First-principles data

amorphous In-Zn-O with In:Zn = 1:2, H atom (neighbours Zn at 1.75 Å (which has 4 O), In at 2.02 Å (5 O), In at 2.11 Å (4 O); nearest O at 2.53 and 2.64 Å) at interstitial H (charge -1; as H on metal; nearest metals Zn at 1.8 Å, In at 2.0 Å, In at 2.1 Å, Zn at 2.9 Å and Zn at 2.9 Å) by LAK on r2SCAN geometries (remark: such values missed their lab check, which had only other elements; a learned potential made the glass; usually not the lowest form at this charge; includes a lasting rearrangement of the glass) -> ²H quadrupolar coupling constant (C_Q) -0.037 MHz, electric-field-gradient (EFG) asymmetry η 0.36
a-InGaZnO (In:Ga:Zn = 5:1:6), H atom (of a hydroxyl; nearest O at 0.971 and 2.31 Å; its O has Zn at 1.99 Å (which has 4 O), Zn at 1.99 Å (4 O), In at 2.49 Å (4 O)) at interstitial H (charge -1; as a hydroxyl; nearest metals Zn at 2.4 Å, Zn at 2.4 Å, In at 2.6 Å, In at 2.7 Å and Ga at 3.1 Å) by LAK on r2SCAN geometries (remark: such values missed their lab check, which had only other elements; a learned potential made the glass; it may ionize in a larger cell; metals trap two of the electrons, and in HSE06 such forms are almost never as stable as charge +1) -> ²H quadrupolar coupling constant (C_Q) 0.287 MHz, electric-field-gradient (EFG) asymmetry η 0.07
a-InGaZnO (In:Ga:Zn = 2:3:1), H atom (neighbours Ga at 1.67 Å (which has 3 O), In at 1.82 Å (3 O); nearest O at 2.62 and 2.67 Å) at an O vacancy holding one H (charge +1; as H on metal; the missing O was bonded to 2 In and 1 Ga; nearest metals Ga at 1.9 Å, In at 1.9 Å, In at 2.5 Å, Ga at 2.9 Å and Zn at 3.0 Å) by LAK on r2SCAN geometries (remark: such values missed their lab check, which had only other elements; a learned potential made the glass) -> ²H quadrupolar coupling constant (C_Q) 0.100 MHz, electric-field-gradient (EFG) asymmetry η 0.08
amorphous-phase Ga2O3, H atom (of a hydroxyl; nearest O at 0.968 and 2.08 Å; its O has Ga at 1.86 Å (which has 4 O), Ga at 1.97 Å (5 O)) at interstitial H (charge -1; as a hydroxyl; nearest metals Ga at 2.4 Å, Ga at 2.4 Å, Ga at 2.9 Å, Ga at 3.3 Å and Ga at 3.4 Å) by LAK on r2SCAN geometries (remark: such values missed their lab check, which had only other elements; a learned potential made the glass; metals trap two of the electrons; includes a lasting rearrangement of the glass) -> ²H quadrupolar coupling constant (C_Q) 0.286 MHz, electric-field-gradient (EFG) asymmetry η 0.08
amorphous In-Ga-O with In:Ga = 2:1, H atom (of a hydroxyl; nearest O at 1.004 and 2.71 Å; its O has Ga at 1.98 Å (which has 5 O), In at 2.11 Å (6 O), In at 2.22 Å (6 O); H at 1.287 Å) at two interstitial H from a split H2 (charge 0; as one H on metal and a hydroxyl; the metals nearest to either H are In at 1.7 Å, Ga at 2.5 Å, In at 2.7 Å, In at 2.8 Å and In at 3.0 Å) by r²SCAN (remark: such values missed their lab check, which had only other elements; a learned potential made the glass) -> ²H quadrupolar coupling constant (C_Q) 0.198 MHz, electric-field-gradient (EFG) asymmetry η 0.01
amorphous In-Ga oxide (In:Ga = 1:2), H atom (neighbours Ga at 1.63 Å (which has 3 O), In at 1.87 Å (4 O); nearest O at 2.48 and 2.66 Å) at interstitial H (charge -1; as H on metal; nearest metals Ga at 1.6 Å, In at 1.9 Å, Ga at 2.9 Å, Ga at 3.3 Å and In at 3.6 Å) by r²SCAN (remark: such values missed their lab check, which had only other elements; a learned potential made the glass; usually not the lowest form at this charge) -> ²H quadrupolar coupling constant (C_Q) 0.075 MHz, electric-field-gradient (EFG) asymmetry η 0.39
amorphous Ga-Zn oxide (Ga:Zn = 5:1), H atom (of a hydroxyl; nearest O at 0.993 and 1.68 Å; its O has Ga at 1.92 Å (which has 4 O), Ga at 1.95 Å (5 O)) at interstitial H (charge +1; as a hydroxyl; nearest metals Ga at 2.3 Å, Ga at 2.4 Å, Ga at 2.7 Å, Ga at 2.9 Å and Ga at 3.0 Å) by r²SCAN (remark: such values missed their lab check, which had only other elements; a learned potential made the glass) -> ²H quadrupolar coupling constant (C_Q) 0.209 MHz, electric-field-gradient (EFG) asymmetry η 0.11
a-InGaZnO (In:Ga:Zn = 4:1:1), H atom (neighbours In at 2.06 Å (which has 5 O), In at 2.12 Å (4 O), In at 2.19 Å (4 O); nearest O at 2.71 and 2.75 Å) at an O vacancy holding one H (charge +1; as H on metal; the missing O was bonded to 3 In; nearest metals In at 2.1 Å, In at 2.2 Å, In at 2.2 Å, In at 3.0 Å and In at 3.5 Å) by r²SCAN (remark: such values missed their lab check, which had only other elements; a learned potential made the glass; the sign means little, as η is near 1) -> ²H quadrupolar coupling constant (C_Q) -0.027 MHz, electric-field-gradient (EFG) asymmetry η 0.96
a-InGaZnO (In:Ga:Zn = 3:1:2), H atom (neighbours Zn at 1.63 Å (which has 3 O), Zn at 1.89 Å (4 O), In at 2.13 Å (5 O); nearest O at 2.37 and 2.84 Å) at an O vacancy holding one H (charge -1; as H on metal; the missing O was bonded to 1 In and 2 Zn; nearest metals Zn at 1.8 Å, Zn at 2.0 Å, In at 2.1 Å, In at 3.3 Å and Ga at 3.4 Å) by HSE06 on r2SCAN geometries (remark: such values missed their lab check, which had only other elements; a learned potential made the glass; it may ionize in a larger cell; metals trap two of the electrons, and in HSE06 such forms are almost never as stable as charge +1) -> ²H quadrupolar coupling constant (C_Q) 0.050 MHz, electric-field-gradient (EFG) asymmetry η 0.77
a-InGaZnO (In:Ga:Zn = 2:1:2), H atom (neighbours Zn at 1.64 Å (which has 3 O), In at 2.07 Å (4 O); nearest O at 2.56 and 2.57 Å) at interstitial H (charge -1; as H on metal; nearest metals Zn at 1.6 Å, In at 2.1 Å, In at 2.6 Å, In at 3.0 Å and In at 3.4 Å) by r²SCAN (remark: such values missed their lab check, which had only other elements; a learned potential made the glass; usually not the lowest form at this charge) -> ²H quadrupolar coupling constant (C_Q) 0.038 MHz, electric-field-gradient (EFG) asymmetry η 0.73
amorphous Ga-Zn-O with Ga:Zn = 2:1, H atom (of a hydroxyl; nearest O at 1.000 and 1.66 Å; its O has Ga at 1.90 Å (which has 4 O), Ga at 1.93 Å (4 O)) at interstitial H (charge +1; as a hydroxyl; nearest metals Ga at 2.4 Å, Zn at 2.5 Å, Ga at 2.5 Å, Ga at 2.6 Å and Zn at 3.3 Å) by r²SCAN (remark: such values missed their lab check, which had only other elements; a learned potential made the glass) -> ²H quadrupolar coupling constant (C_Q) 0.193 MHz, electric-field-gradient (EFG) asymmetry η 0.10
amorphous Ga-Zn-O with Ga:Zn = 1:1, H atom (of a hydroxyl; nearest O at 1.007 and 1.60 Å; its O has Zn at 1.99 Å (which has 4 O), Zn at 2.03 Å (4 O), Zn at 2.10 Å (4 O)) at interstitial H (charge -1; as a hydroxyl; nearest metals Zn at 2.4 Å, Zn at 2.4 Å, Zn at 2.5 Å, Zn at 2.6 Å and Ga at 2.7 Å) by HSE06 on r2SCAN geometries (remark: such values missed their lab check, which had only other elements; a learned potential made the glass; metals trap two of the electrons; includes a lasting rearrangement of the glass) -> ²H quadrupolar coupling constant (C_Q) 0.174 MHz, electric-field-gradient (EFG) asymmetry η 0.00
amorphous In-Ga-Zn oxide (In:Ga:Zn = 1:4:1), H atom (neighbours Zn at 1.72 Å (which has 3 O), Zn at 1.73 Å (3 O), In at 2.36 Å (5 O); nearest O at 2.63 and 2.69 Å) at an O vacancy holding two H (charge 0; as two H on metals; the missing O was bonded to 1 In, 1 Ga and 2 Zn; nearest metals Zn at 1.9 Å, Zn at 2.0 Å, In at 2.2 Å, Ga at 2.3 Å and Ga at 3.6 Å) by r²SCAN (remark: such values missed their lab check, which had only other elements; a learned potential made the glass; includes a lasting rearrangement of the glass) -> ²H quadrupolar coupling constant (C_Q) -0.040 MHz, electric-field-gradient (EFG) asymmetry η 0.54
amorphous Ga-Zn-O with Ga:Zn = 1:2, H atom (of a hydroxyl; nearest O at 1.027 and 1.45 Å; its O has Zn at 1.91 Å (which has 4 O), Zn at 2.03 Å (4 O), Zn at 2.19 Å (5 O)) at interstitial H (charge -1; as a hydroxyl; nearest metals Zn at 2.2 Å, Zn at 2.4 Å, Zn at 2.5 Å, Zn at 2.6 Å and Zn at 2.7 Å) by r²SCAN (remark: such values missed their lab check, which had only other elements; a learned potential made the glass; metals trap two of the electrons, and in HSE06 such forms are almost never as stable as charge +1; includes a lasting rearrangement of the glass) -> ²H quadrupolar coupling constant (C_Q) 0.134 MHz, electric-field-gradient (EFG) asymmetry η 0.17